Calculated properties

| formula | symmetry | case | method | remark | result |
|---|---|---|---|---|---|
| Si(001)/Si4O5N2 system | - | Si dangling bond (backed by three Si, a centre of the Pb family) with Sb in place of the Si near the interface, 0.9 angstroms inside the silicon from interface 1 | DFT (r2SCAN) | one site in one model; not checked against measurements | passivation reaction energy (negative if exothermic) exchanging atoms with rhombohedral Sb and Si (Fermi level at mid-gap of Si) -0.30 eV |
| amorphous oxide of Ga and Zn in the atomic ratio 1:1 | - | O atom (bonded to 3 Ga; 2.85 Å from the defect) at an O vacancy holding one H (charge +1; as H on metal; the missing O was bonded to 2 Ga and 1 Zn; nearest metals Ga at 1.6 Å, Ga at 2.0 Å, Zn at 2.5 Å, Zn at 3.1 Å and Zn at 3.3 Å) | DFT (r2SCAN) | not checked against measurements; a learned potential made the glass; without the cell's charged background, about 0.2 eV higher per unit of positive charge; with the core hole its sign may differ | initial-state O 1s binding-energy shift (relative to its element's mean in the defect-free film) 0.31 eV; initial-state O 1s binding-energy shift (relative to the same atom without the defect) 0.16 eV |
| amorphous oxide of Ga and Zn in the atomic ratio 5:1 | - | O atom (bonded to 3 Ga; 3.56 Å from the defect) at an O vacancy holding one H (charge +1; as H on metal; the missing O was bonded to 3 Ga; nearest metals Ga at 1.8 Å, Ga at 2.1 Å, Ga at 2.9 Å, Ga at 3.1 Å and Ga at 3.7 Å) | LAK on r2SCAN geometries | such values missed their lab check; a learned potential made the glass; includes a lasting rearrangement of the glass | quadrupole coupling C_Q of ¹⁷O 5.51 MHz |
| diamond cubic Si | Fd-3m | Pt on Si's site next to interstitial Li, net spin 1 μB at charge 0 and 2 μB at charge -1 | r2SCAN + one-dimensional multiphonon theory with HSE06 coupling | the spin is unsure; the carrier changes its orbital on the way; such values missed their lab check badly, and real capture can be far faster | direct multiphonon capture cross-section at 300 K (electron capture at charge 0) 8.1e-16 cm² |
| bare tetragonal SrTiO3(001), TiO2-ended | - | ordered monolayer of the sulfonic acid C6H6O3S (R-SO3H → RSO3* + H*, R = phenyl, H* on a surface anion), surface density 3.3 molecules per nm², 1 in each cell | rev-vdW-DF2 | not checked against measurements | reaction energy per molecule (from the uncoated surface and the gas, negative if favourable) -2.91 eV; reaction energy per area (from the uncoated surface and the gas, negative if favourable) -9.6 eV/nm² |
| Pd (palladium) | Fm-3m, cubic | Br at a vacancy trap site, vacancies in thermal equilibrium, HBr and H2 partial pressures of 1 bar each, neglecting compound formation | PBEsol on rescaled r2SCAN geometries | not checked against measurements; run without spin, though r2SCAN would give the crystal moments | log10 of the solubility in Br atoms per host atom (100 °C) -25.3; log10 of the solubility in Br atoms per host atom (400 °C) -15.7; log10 of the solubility in Br atoms per host atom (800 °C) -11.1 |
| amorphous oxide of In and Zn in the atomic ratio 2:1 | - | In atom (bonded to 5 O at 2.11 to 2.23 Å), quenched structure 3, no defects | r2SCAN with semicore states | such values missed their lab check, which had only other elements; a learned potential made the glass | quadrupole coupling C_Q of ¹¹⁵In 294 MHz |
| the reaction Al(N(CH3)2)2(Cp)* → Al(N(CH3)2)2* + (Cp)* on Al-terminated NiAl(100) | - | - | r2SCAN+rVV10//rev-vdW-DF2 | this method puts whole depositions too far uphill; an adsorbate's ring lies on the surface, and has nearly left its metal | reaction energy (each species adsorbed separately) -0.40 eV |
| gaseous Pt(vtms)(CO)2 | - | name: dicarbonyl(vinyltrimethylsilane)platinum | ωB97M-V//ωB97X-D3(BJ) | - | C 2p share of the extra electron's orbital in the relaxed anion 57 %; O 2p share of the extra electron's orbital in the relaxed anion 18 %; Pt 5d share of the extra electron's orbital in the relaxed anion 5 %; share of the extra electron's orbital in the relaxed anion that lies outside the free atoms' occupied shells 15 %; root-mean-square radius of the extra electron's orbital in the relaxed anion 2.4 Å |
| zinc blende indium phosphide | F-43m, cubic | Si_In-V_In complex, charge -1, spin 1/2, about C1 symmetry, nucleus: P with 4 In at 2.56 to 2.60 Å, 4.05 Å from the atom with the most spin | r2SCAN on HSE06 geometries | the isotropic part lacks core polarization | isotropic ³¹P hyperfine coupling a 41.4 MHz; axial ³¹P hyperfine coupling b (A∥ = a + 2b) 15.8 MHz |
| C-substituted GaP (F-43m, P-site dopant fraction 6.25%, dopant concentration 1.5×10²¹ cm⁻³) | - | neutral dopants arranged periodically, cell fixed to the undoped r2SCAN cell | DFT (r2SCAN) | not checked against measurements | change from spin-orbit coupling in the Fermi level's depth in the band (undoped host with as many holes in rigid bands) 0.027 eV |
| hydroxyl-covered β-Ga2O3(010) surface bearing 5.8 terminal and 5.8 bridging OH groups nm⁻² | - | reaction O-In(NMe2)2* + H2O → O-In(NMe2)(OH)* + HNMe2 (co-reactant's ligand exchange; following O-H* + In(NMe2)3 → O-In(NMe2)2* + HNMe2; the grafted In is bonded to one O and two OH of the surface), 1.37 nm² simulation cell | HSE06-D3(BJ)//r2SCAN+rVV10 | r2SCAN+rVV10 missed its lab check on barriers; a barrierless path may exist; a higher saddle may lie on the way; other bonds change too; the path ends above the lowest product, and the step's own rise may be far lower; the saddle covers only a later part of the step | overall barrier (largest rise from any state to a later one, desorption included) 1.14 eV |
| the aqueous cleavage of the Si-O bond of SiH(GeH3)2-OH (a cluster model of SiGe) by F⁻ | - | 3 further explicit waters, etchant at 1 mol/L, associative path | LC-ωPBE-D3(BJ)/SMD//B3LYP-D4 | this method missed its lab check; rough, as its top isn't a saddle | Gibbs energy barrier at 25 °C (largest rise from the reactants or any minimum reached first) 96.1 kJ/mol; log10 of the Eyring rate per bond in s⁻¹ (25 °C, 1 mol/L of etchant) -4.1 |
| Pca2₁ HfO2 with 6.25% Y on cation sites, compensated by vacancies on 1.56% of O sites | - | film constrained in plane to the (111) net of the polar phase, biaxially strained by +2%, own lowest-energy orientation, alloy modeled by one Hf30Y2O63 SQS | r2SCAN+rVV10 | not checked against measurements | energy relative to the polar Pca21 film 0.0 meV per formula unit |
| 4H-silicon carbide | - | Ge_Si-V_Si complex, hexagonal–hexagonal Si site pair, spin magnetic moment 3 μB at charge -1 and 2 μB at charge -2, in a higher-lying local minimum at charge -2 | DFT (r2SCAN) | the spin is unsure; the pair isn't bound at some charges; this method missed its lab check | transition level above valence band (-1/-2) 2.06 eV; transition level below conduction band (-1/-2) 0.55 eV |
| Si3Ge (P-4m2) with a substitutional Bi concentration of 3.8×10²⁰/cm³ (1.04% of Si lattice sites) | - | ordered alloy, periodic neutral dopants, 2Si+2Ge neighbor site, undoped r2SCAN lattice parameters, site sym. mm2, w/o SOC | LAK on r2SCAN geometries | not checked against measurements; another form is close in energy, and other methods may prefer it | dopant scattering potential for electrons (rms matrix element times cell volume, between states 0.57 Å⁻¹ apart and 0.21 eV from the band edge) 54 eV Å³ |
| arsenic dangling bond with three Ga neighbours plus an added Cl atom, near the interface of a HfO2 on GaAs(110) stack | - | 1.1 Å deep in GaAs from interface 2, the bottom (110) face of GaAs in contact with HfO2 | hybrid DFT (HSE06) | one site in one model; the site was built around H, so may be tight; a lower structure may be missing; the passivant also bonds to other atoms; a nearby site is lower; a lower state of another sort isn't counted; not checked against measurements | binding energy (positive if bound) relative to a free Cl atom (charge 0 before and after) 2.29 eV |
| intermediate in the aqueous oxidation of the Si-Ge bond of Si(GeH3)2(OH)-GeH3 (a cluster model of SiGe) by H2O2 with F⁻ | - | 3 further explicit waters, etchant at 1 mol/L, its parts already together, multistep oxidation; at this point: adduct | ωB97M-V/SMD//B3LYP-D4 | - | Si-Ge Wiberg bond order (bond to the leaving group) 0.91; intrinsic atomic orbital charge on the central Si 0.82 e; intrinsic atomic orbital charge on the leaving Ge 0.16 e |
| amorphous In-Zn oxide (In:Zn = 1:5) | - | O atom (bonded to 1 In and 3 Zn at 1.93 to 2.29 Å) (the lower in coupling of 2 such), defect-free, quenched sample 3 | LAK on r2SCAN geometries | such values missed their lab check; a learned potential made the glass; the sign means little, as η is near 1 | quadrupole coupling C_Q of ¹⁷O -2.18 MHz |
| reaction Ru(EtCp)2* → Ru(cyclo[C(CH2CH3)CCHCHCH])(EtCp)* + H* on Ru(10-15) precovered with 5.9 CO per nm² | - | periodic surface cell of 1.69 square nanometres | rev-vdW-DF2 | the barrier may be too low, as DFT didn't follow the whole path | C-H distance in the transition state (breaking bond) 1.44 Å; magnitude of the transition state's imaginary frequency (rigid slab) 747 cm-1; net Bader charge on the adsorbate in the transition state 0.19 e; zero-point correction to the forward barrier -0.07 eV |
| amorphous oxide of In and Zn in the atomic ratio 5:1 | - | O atom (of a hydroxyl; neighbours In at 2.17 Å (which has 5 O), In at 2.30 Å (5 O), In at 2.36 Å (5 O); H at 0.970 Å; 0.97 Å from the defect) at two interstitial H from a split H2 (charge 0; as one H on metal and a hydroxyl; the metals nearest to either H are In at 1.8 Å, Zn at 2.3 Å, Zn at 2.4 Å, In at 2.8 Å and In at 2.8 Å) | HSE06 on r2SCAN geometries | such values missed their lab check; a learned potential made the glass | quadrupole coupling C_Q of ¹⁷O -6.31 MHz; field-gradient asymmetry η 0.22 |
| the aqueous cleavage of the Si-N bond of Si(NH2)2(OH)-NH2 (a cluster model of silicon nitride) by HO2⁻ (keeping its O-O bond) | - | 3 further explicit waters, etchant at 1 mol/L, associative path | ωB97M-V/C-PCM//B3LYP-D4 | this method missed its lab check | Gibbs energy of the reactant complex relative to the separated reactants (25 °C) 4.2 kJ/mol; Gibbs energy of the first transition state relative to the separated reactants (Si-O forms, 25 °C) 40.6 kJ/mol; Gibbs energy of the first intermediate relative to the separated reactants (adduct, 25 °C) 23.7 kJ/mol; Gibbs energy of the second transition state relative to the separated reactants (H transfer, 25 °C) 35.8 kJ/mol; Gibbs energy of the second intermediate relative to the separated reactants (adduct, 25 °C) 17.6 kJ/mol; Gibbs energy of the third transition state relative to the separated reactants (H transfer, 25 °C) 22.1 kJ/mol |
| clean monoclinic HfO2(-111) surface | - | Si atom (bonded to 3 H and N; one of 2 alike) of intact adsorbed trisilylamine, adsorbate coverage of 0.76 per nm² | r2SCAN+rVV10 | at best metastable, as a reacted form is lower | shortest bond length Si-H 1.48 Å; longest bond length Si-H 1.49 Å; bond length Si-N 1.77 Å; height above the adsorbate-free surface's top heavy atom 1.7 Å |
| the reaction CH3CH2OH* → CH3CHOH* + H* on Rh(111) precovered with 9.9 F per nm² | - | 1.01 nm² cell | RPBE//rev-vdW-DF2 | - | activation barrier from the adsorbed reactant 1.38 eV |
| bond cleavage in adsorbed MoOI4 yielding MoOI3* + I* on the Mo/Si termination of tetragonal MoSi2(110) | - | - | r2SCAN+rVV10//rev-vdW-DF2 | this method puts whole depositions too far uphill | reaction energy (each species adsorbed separately) -0.49 eV |
| O at an interstitial site near the interface between the MoS2 monolayer and its amorphous HfO2 overlayer | - | 0.1 Å into the monolayer MoS2 from interface 1, bonded to 1 S at charge 0, bonded to 1 H + 1 Hf at charge -2 | HSE06+D3(BJ) | one site in one model; the defect moves or rebonds away from this site; this method missed its lab check | effective correlation energy U (charge -1) -0.83 eV |
| gaseous EtCHO | - | name: propanal | binary-encounter-Bethe (BEB) theory on G0W0 levels//ωB97X-D3(BJ) | not checked against measurements | total electron-impact ionization cross section at 12 eV 0.148 Å²; total electron-impact ionization cross section at 15 eV 0.757 Å²; total electron-impact ionization cross section at 20 eV 2.66 Å²; total electron-impact ionization cross section at 30 eV 5.81 Å²; total electron-impact ionization cross section at 50 eV 8.62 Å²; total electron-impact ionization cross section at 70 eV 9.36 Å² |
| Al(C2H5)I2* on Al/Cu-terminated η2-CuAl(001), Miller indices in the b < c < a setting | - | - | rev-vdW-DF2 | this method missed its lab check on binding energies | harmonic free energy of adsorption at 10 Pa (200 °C) -0.92 eV; harmonic free energy of adsorption at 10 Pa (300 °C) -0.64 eV; harmonic free energy of adsorption at 10 Pa (400 °C) -0.36 eV |
| amorphous InGaZnO_x (In/Ga/Zn molar ratio 5/1/6) | - | In atom (bonded to 6 O; 2.92 Å from the defect) at interstitial H (charge +1; as a hydroxyl; nearest metals Zn at 2.4 Å, Zn at 2.4 Å, In at 2.6 Å, Ga at 2.7 Å and In at 2.9 Å) | HSE06 on r2SCAN geometries | such values missed their lab check, which had only other elements; a learned potential made the glass; the sign means little, as η is near 1 | quadrupole coupling C_Q of ¹¹⁵In 134 MHz |
| SiH2OC(CF3)(CHC(CF3)(O))* → SiHOC(CF3)(CHC(CF3)(O))* + H* on Ir(100) | - | - | rev-vdW-DF2 | this method missed its lab check; no saddle was found on the path | energy of the proposed path's top above the adsorbed reactant 0.12 eV |
| bulk ZnO (P63mc) in which arsenic occupies 6.25% of the zinc positions (impurity density 2.6×10²¹ cm⁻³) | - | periodic neutral doping, host r2SCAN lattice, single mirror plane at the site, without spin-orbit coupling | LAK on r2SCAN geometries | not checked against measurements | Fermi level above the conduction band edge (undoped host with as many electrons in jellium) 1.746 eV |
| rhombohedral LaAlO3 | R-3c | N on O's site next to a vacancy of O, charge +3, C1 symmetry | DFT (r2SCAN) | - | bond length N-O (at the defect) 1.629 Å; net spin moment 0 μB |